DFT results

Compound; Space group; System; Theory; Remark; Result
α-quartz SiO2; P3221; C on Si's site next to Hf on Si's site, in its lowest form at each charge; DD-r2SCAN; not checked against measurements; "relaxation volume of the defect with charge +1, electron chemical potential at the VBM 14.4 Å³; relaxation volume at charge +1, Fermi level at the bottom of the conduction band 35.1 Å³"
cubic CoAl; Pm-3m; Ar bound to the Co vacancy, Ar with 8 Al and 6 Co neighbors; r2SCAN; "run without spin, though r2SCAN would give the crystal moments; rough, from a coarse k-mesh"; relaxation volume 14.8 Å³
ferroelectric orthorhombic HfO2; -; La_Hf-V_O complex, lowest-energy configuration for each charge state; HSE06; not checked against measurements; "relaxation volume of the defect with charge +1, electron chemical potential at the VBM 8.7 Å³; relaxation volume at charge +1, Fermi level at the bottom of the conduction band 10.1 Å³; biaxial strain coefficient of the formation energy ((001) plane, tensile strain positive) in charge state +1, Fermi energy at the valence-band maximum -124 meV/%; dE^f/dε under [100] uniaxial tension, charge state +1, EF = EV -77 meV/%"
HfC; Fm-3m; F trapped at a vacancy of Hf, F next to 5 Hf and 1 C, host C displaced off the lattice sites; r2SCAN; rough, from a coarse k-mesh; relaxation volume 2.7 Å³
zinc blende GaAs; -; Bi_Ga center, lowest-energy configuration for each charge state; HSE06; -; "relaxation volume of the defect with charge +1, electron chemical potential at the VBM 21.7 Å³; relaxation volume at charge +1, Fermi level at the bottom of the conduction band 40.4 Å³; biaxial strain coefficient of the formation energy ((001) plane, tensile strain positive) in charge state +1, Fermi energy at the valence-band maximum -112 meV/%; dE^f/dε under [110] uniaxial tension, charge state +1, EF = EV -55 meV/%"
zinc-blende CdTe; F-43m; P on Te's site next to a vacancy of Te, in its lowest form at each charge; HSE06; not checked against measurements; "relaxation volume of the defect with charge +1, electron chemical potential at the VBM 9.9 Å³; relaxation volume at charge +1, Fermi level at the bottom of the conduction band 23.7 Å³; minimum dE_f/dε over defect orientations for biaxial tensile strain in the (001) plane, q = +1, EF at the VBM -22 meV/%; upper bound over defect orientations of the formation energy change per unit tensile biaxial strain in the (001) plane, charge +1, Fermi level at VBM -15 meV/%; lowest slope of formation energy vs. tensile strain among defect orientations, uniaxial stress along [110], charge +1, Fermi level at the valence band maximum -15 meV/%; max. dE_f/dε over orientations (uniaxial stress ∥ [110], tensile ε > 0, q = +1, EF = E_VBM) -7 meV/%"
rutile SnO2; P4_2/mnm; Sb_Sn-Zn_Sn complex, lowest-energy configuration for each charge state; DD-r2SCAN; not checked against measurements; "relaxation volume of the defect with charge -1, electron chemical potential at the VBM -1.5 Å³; relaxation volume at charge -1, Fermi level at the bottom of the conduction band -10.2 Å³; biaxial strain coefficient of the formation energy ((001) plane, tensile strain positive) in charge state -1, Fermi energy at the valence-band maximum 9 meV/%; dE^f/dε under [100] uniaxial tension, charge state -1, EF = EV 2 meV/%"
cubic Ir; Fm-3m; Ar_i center, most favorable position, Ar 4-fold coordinated by Ir; r2SCAN; rough, from a coarse k-mesh; relaxation volume 25.3 Å³
α-GaN; -; Fe_Ga-Be_i complex, lowest-energy configuration for each charge state; DD-r2SCAN; not checked against measurements; "V_rel (q = 0) 10.6 Å³; strain derivative of the formation energy in charge state 0 under tensile biaxial strain in the (001) plane -223 meV/%; strain derivative of the defect formation energy for uniaxial stress along [100] (tensile strain positive), charge state 0, minimum over defect orientations -76 meV/%; strain derivative of the defect formation energy for uniaxial stress along [100] (tensile strain positive), charge state 0, maximum over defect orientations -73 meV/%"
diamond-cubic Ge; Fd-3m; Hg_Ge center, lowest-energy configuration for each charge state; HSE06; -; "relaxation volume of the defect with charge -2, electron chemical potential at the VBM 12.6 Å³; relaxation volume at charge -2, Fermi level at the bottom of the conduction band -3.6 Å³; biaxial strain coefficient of the formation energy ((001) plane, tensile strain positive) in charge state -2, Fermi energy at the valence-band maximum -74 meV/%; dE^f/dε under [110] uniaxial tension, charge state -2, EF = EV -36 meV/%"
α-Al2O3; R-3c; Cl on O's site next to Zn on Al's site, in its lowest form at each charge; HSE06; not checked against measurements; "V_rel (q = 0) 16.1 Å³; strain derivative of the formation energy in charge state 0 under tensile biaxial strain in the (001) plane -418 meV/%; strain derivative of the defect formation energy for uniaxial stress along [100] (tensile strain positive), charge state 0, minimum over defect orientations -160 meV/%; strain derivative of the defect formation energy for uniaxial stress along [100] (tensile strain positive), charge state 0, maximum over defect orientations -126 meV/%"
4H-SiC; -; N_C-P_C complex, lowest-energy configuration for each charge state; DD-r2SCAN; "the pair may not be bound; not checked against measurements"; "relaxation volume of the defect with charge +2, electron chemical potential at the VBM 8.9 Å³; relaxation volume at charge +2, Fermi level at the bottom of the conduction band 9.9 Å³; biaxial strain coefficient of the formation energy ((001) plane, tensile strain positive) in charge state +2, Fermi energy at the valence-band maximum -313 meV/%; dE^f/dε under [100] uniaxial tension, charge state +2, EF = EV -125 meV/%"
wurtzite BeO; P6_3mc; F_O-F_O complex, lowest-energy configuration for each charge state; r2SCAN; not checked against measurements; "V_rel (q = 0) 8.7 Å³; strain derivative of the formation energy in charge state 0 under tensile biaxial strain in the (001) plane -308 meV/%; strain derivative of the defect formation energy for uniaxial stress along [100] (tensile strain positive), charge state 0, minimum over defect orientations -156 meV/%; strain derivative of the defect formation energy for uniaxial stress along [100] (tensile strain positive), charge state 0, maximum over defect orientations -91 meV/%"
orthorhombic YSi; Cmcm; O_i-V_Si complex; r2SCAN; -; "relaxation volume in a 192-site supercell 4.7 Å³; distance from the point-defect atom to the closest yttrium atom 2.18 angstrom; offset of the O atom from the centre of the vacant lattice site 2.35 angstrom; net atomic charge of the O defect atom from Bader analysis -1.44 e"
wurtzite ZnO; -; Cu_Zn-Si_Zn complex, lowest-energy configuration for each charge state; DD-r2SCAN; not checked against measurements; "relaxation volume of the defect with charge +1, electron chemical potential at the VBM 0.1 Å³; relaxation volume at charge +1, Fermi level at the bottom of the conduction band 2.6 Å³; biaxial strain coefficient of the formation energy ((001) plane, tensile strain positive) in charge state +1, Fermi energy at the valence-band maximum -13 meV/%; lowest slope of formation energy vs. tensile strain among defect orientations, uniaxial stress along [100], charge +1, Fermi level at the valence band maximum -24 meV/%; max. dE_f/dε over orientations (uniaxial stress ∥ [100], tensile ε > 0, q = +1, EF = E_VBM) 10 meV/%"
trigonal W2C; P-31m; O_i center, most favorable position, O surrounded by 4 W and 3 C atoms; r2SCAN; rough, from a coarse k-mesh; relaxation volume 7.8 Å³
C-type Sc2O3; -; F_O-N_O complex, lowest-energy configuration for each charge state; r2SCAN; not checked against measurements; "relaxation volume of the defect with charge -1, electron chemical potential at the VBM 6.6 Å³; relaxation volume at charge -1, Fermi level at the bottom of the conduction band 5.3 Å³"
zinc-blende GaSb; F-43m; Cu on Ga's site, in its lowest form at each charge; HSE06; not checked against measurements; "relaxation volume of the defect with charge -1, electron chemical potential at the VBM -7.9 Å³; relaxation volume at charge -1, Fermi level at the bottom of the conduction band -32.5 Å³; biaxial strain coefficient of the formation energy ((001) plane, tensile strain positive) in charge state -1, Fermi energy at the valence-band maximum 31 meV/%; lowest slope of formation energy vs. tensile strain among defect orientations, uniaxial stress along [110], charge -1, Fermi level at the valence band maximum -7 meV/%; max. dE_f/dε over orientations (uniaxial stress ∥ [110], tensile ε > 0, q = -1, EF = E_VBM) 37 meV/%"
Si2N2O; Cmc21; B on Si's site next to B on Si's site, in its lowest form at each charge; r2SCAN; "the pair may not be bound; not checked against measurements"; "relaxation volume of the defect with charge -2, electron chemical potential at the VBM -12.2 Å³; relaxation volume at charge -2, Fermi level at the bottom of the conduction band -33.5 Å³; biaxial strain coefficient of the formation energy ((001) plane, tensile strain positive) in charge state -2, Fermi energy at the valence-band maximum 166 meV/%; dE^f/dε under [100] uniaxial tension, charge state -2, EF = EV 39 meV/%"
CaF2; Fm-3m; O on F's site next to a vacancy of F, in its lowest form at each charge; HSE06; not checked against measurements; "relaxation volume of the defect with charge -1, electron chemical potential at the VBM 6.4 Å³; relaxation volume at charge -1, Fermi level at the bottom of the conduction band -5.8 Å³"
rhombohedral perovskite LaAlO3; -; Cr_Al center, lowest-energy configuration for each charge state; DD-r2SCAN; "rough, as the host's stress is far from linear; not checked against measurements"; V_rel (q = 0) 4.6 Å³
baddeleyite (ZrO2); -; F_O-Nb_Zr complex, lowest-energy configuration for each charge state; HSE06; not checked against measurements; "relaxation volume of the defect with charge +1, electron chemical potential at the VBM -1.5 Å³; relaxation volume at charge +1, Fermi level at the bottom of the conduction band -2.1 Å³"
cubic BN; F-43m; S_i center, in the most stable geometry along its diffusion pathway; PBEsol; not checked against measurements; V_rel (q = 0) 19.4 Å³
B3 AlAs; -; O_As-V_Al complex, lowest-energy configuration for each charge state; r2SCAN; "the spin is unsure; not checked against measurements"; "V_rel (q = 0) -30.4 Å³; strain derivative of the formation energy in charge state 0 under tensile biaxial strain in the (001) plane 151 meV/%; strain derivative of the defect formation energy for uniaxial stress along [110] (tensile strain positive), charge state 0, minimum over defect orientations 17 meV/%; strain derivative of the defect formation energy for uniaxial stress along [110] (tensile strain positive), charge state 0, maximum over defect orientations 132 meV/%"